First-principles data

We ran DFT (r2SCAN) on Re diffusion along the (10-11)[1-210] symmetric tilt grain boundary in hcp Ru (remark: this method missed its lab check) and found that its segregation energy relative to the most stable site in bulk Ru (negative = favourable) is -0.07 eV.